DFT results

crystal, space group, case, functional, remark, result
amorphous ternary oxide containing indium and gallium in a mole ratio of 3 to 1, -, "In atom (bonded to 6 O; 3.01 Å from the defect) at an O vacancy holding one H (charge -1; as H on metal; the missing O was bonded to 4 In; nearest metals Ga at 1.6 Å, In at 2.2 Å, In at 2.3 Å, In at 2.6 Å and In at 3.7 Å)", r²SCAN, "not checked against measurements; a learned potential made the glass; it may ionize in a larger cell; metals trap two of the electrons, and in HSE06 such forms are almost never as stable as charge +1; without the cell's charged background, about 0.2 eV higher per unit of positive charge; with the core hole its sign may differ", initial-state In 1s binding-energy shift (relative to its element's mean in the defect-free film) -0.16 eV; initial-state In 1s binding-energy shift (relative to the same atom without the defect) -0.28 eV
dissociation of adsorbed CH₃NH₂ into adsorbed CH₂NH₂ and an adsorbed H atom on Si-terminated MnP-type RhSi(011) (axes b < a < c), -, -, RPBE//rev-vdW-DF2, not checked against measurements, reaction energy (each species adsorbed separately) 0.66 eV
"C₂H₄ adsorbed on non-crystalline SiO₂ after drying, with strained, exposed Si atoms and 1.4 free OH per square nanometre", -, "coverage 0.69 per nm², intact", r²SCAN+rVV10, "one small patch, and a learned potential made the glass; the surface is metastable, as it has a lower form; at best metastable, as a reacted form is lower in r2SCAN+rVV10", deformation energy of the surface 0.02 eV; deformation energy of the adsorbate 0.00 eV; interaction energy of the deformed adsorbate and surface -0.44 eV; nonlocal dispersion term of the adsorption energy -0.21 eV; zero-point energy change on adsorption 0.04 eV; highest harmonic wavenumber of the adsorbate 3215 cm-1
diamond cubic silicon, -, "B on a lattice site adjacent to a Cr interstitial defect (B_Si–Crᵢ), charge +1, spin 2, about Cs symmetry, nucleus: Si with 4 Si at 2.35 to 2.46 Å and 1 Cr at 2.47 Å, 2.47 Å from the atom with the most spin, mean of 2 alike", PBEsol on HSE06 geometries, -, net spin on the atom (in its Voronoi cell) 0.103 electrons
"bare NiSi(010), in the setting Pnma, whose b is the shortest axis", -, "reaction [C4H9S]* + HfCl4 → Cl* + [C4H9S]HfCl3* at a full inhibitor layer of butanethiol (bound by BuSH → C4H9S* + H*; 4.4 per nm²), 1.13 nm² cell, gas at 10 Pa", transition-state theory on r²SCAN+rVV10, not checked against measurements; the slab has a lower form; with estimated vibrations, "Arrhenius activation energy of the reaction from the adsorbed state (250 °C) 0.66 eV; log10 of the prefactor of the reaction from the adsorbed state in s⁻¹ (250 °C) 11.6; log10 of the rate constant of the reaction from the adsorbed state in s⁻¹ (250 °C) 5.2; log10 of the forward rate per site in s⁻¹, ignoring the reverse reaction (250 °C) -2.2"
gas-phase dissociation GaMe2(CH2tBu)⁺ → GaMe(CH2tBu)⁺ + CH3, -, -, ωB97M-V//ωB97X-D3(BJ), not checked against measurements, dissociation energy at 0 K 0.78 eV
V_O near the a-Al₂O₃/a-In₃GaZn₂O₈ interface, -, 1.3 Å into the amorphous Al2O3 from interface 1, HISS, one site in one model; shallow levels aren't counted; a nearby site is lower; a lower state of another sort isn't counted; a lower structure may be missing, stable charge across the gap of amorphous In3GaZn2O8 2 e
m-hafnia, -, "Cr incorporated on the Hf sublattice (Cr_Hf), net spin 2 μB at charge +2 and 1 μB at charge +1", HISS + one-dimensional multiphonon theory with HSE06 coupling, "the same atoms are lower as another defect; the host also self-traps holes; such values missed their lab check badly, and real capture can be far faster", direct multiphonon capture cross-section at 300 K (hole capture at charge +1) 2.2e-18 cm²
tetragonal (P42/nmc) Hf0.5Zr0.5O2 with Al on 12.5% of the cation sites and compensating vacancies on 3.12% of the O sites, -, "clamped to the polar phase's (001) plane at +2% biaxial strain, in its own lowest orientation, one quasi-random Hf14Zr14Al4O62 cell", r²SCAN+rVV10, "not checked against measurements; the tetragonal cell is distorted, and is tetragonal only on average", theoretical band gap (counting any defect levels) 4.20 eV
gas-phase dissociative electron attachment e⁻ + ZnF(acac) → ZnF⁻ + acac, -, acac: acetylacetonato, B2GP-PLYP-D3(BJ)//ωB97X-D3(BJ), not checked against measurements, thermochemical threshold energy at 0 K 2.28 eV
IrO2, P42/mnm, r2SCAN structure, r²SCAN+SOC, -, ballistic conductance per area (across the (001) plane) 0.438 ×10¹⁵ S/m²; ballistic conductance per area (across the (100) plane) 0.544 ×10¹⁵ S/m²; ballistic conductance per area (across the (110) plane) 0.540 ×10¹⁵ S/m²; ballistic conductance per area (across the (101) plane) 0.485 ×10¹⁵ S/m²; ballistic conductance per area (across the (111) plane) 0.512 ×10¹⁵ S/m²
single gas-phase pair of neutral Nb and Hf atoms, -, "lowest electronic state found, relative to the separate atoms", scalar-relativistic r²SCAN, "not checked against measurements; lacks spin-orbit coupling, which matters here", interaction energy (1.8 Å apart) 0.169 eV; interaction energy (2 Å apart) -2.322 eV; interaction energy (2.2 Å apart) -2.871 eV
a free-standing (111) film of 2 cation layers cut from polar orthorhombic (Pca21) ZrO2, -, "polar axis c, with 4 H2O taken up on each face per 46 Å² cell", one-shot HSE06 on r²SCAN+rVV10 orbitals and geometries, not checked against measurements, energy of the crystal that it was cut from relative to the bulk monoclinic (P21/c) phase 62.4 meV per cation
amorphous In-Ga-Zn oxide (In:Ga:Zn = 1:3:2), -, "Ga atom (bonded to 4 O; 1.90 Å from the defect) at an O vacancy (charge +2; the missing O was bonded to 3 Ga; nearest metals Ga at 1.9 Å, Ga at 1.9 Å, Ga at 2.4 Å, Zn at 2.7 Å and Zn at 3.1 Å)", HSE06 on r²SCAN geometries, such values missed their lab check; a learned potential made the glass, quadrupole coupling C_Q of ⁷¹Ga 27.1 MHz
a-In–Ga–Zn–O with cation ratio In:Ga:Zn = 10:1:1, -, "O atom (bonded to 4 In; 3.57 Å from the defect) at interstitial H (charge -1; as H on metal; nearest metals In at 1.8 Å, In at 1.9 Å, Ga at 3.1 Å, Ga at 3.3 Å and In at 3.3 Å)", HSE06 on r²SCAN geometries, such values missed their lab check; a learned potential made the glass; usually not the lowest form at this charge; includes a lasting rearrangement of the glass, quadrupole coupling C_Q of ¹⁷O 2.77 MHz
delta-tantalum nitride, No. 225, r2SCAN structure, HSE, the lattice has imaginary phonons at 295 K in one or more functionals, ballistic conductance per area (across the (001) plane) 1.48 ×10¹⁵ S/m²; ballistic conductance per area (across the (110) plane) 1.65 ×10¹⁵ S/m²; ballistic conductance per area (across the (111) plane) 1.69 ×10¹⁵ S/m²